DFT results

formula & space group & system & method & remark & E_seg per N atom (bulk → relaxed cleavage surface, negative values weaken cohesion) [eV] & change in relaxed work of separation ΔW_sep/W_sep,0 relative to the pure crystal [%] & energy per unit cross-sectional area to cleave into two relaxed surfaces [J m-2] \\
\hline
cubic Al & #225 & (111) cleavage through a layer of interstitial N, N areal density 3.63 nm⁻², i.e. 1 per 4 in-plane primitive cells, uncharged cell, interlayer spacing 2.30 Å at the cut & r2SCAN+rVV10 on r2SCAN geometries & not checked against measurements & -0.44 & -11.7 & 1.946 \\
cubic Rh & #225 & (111) cleavage through a layer of interstitial N, N areal density 4.0 nm⁻², i.e. 1 per 4 in-plane primitive cells, uncharged cell, interlayer spacing 2.19 Å at the cut & RPBE on rescaled r2SCAN geometries & not checked against measurements; may be of another magnetic state & -2.14 & -36.5 & 2.32 \\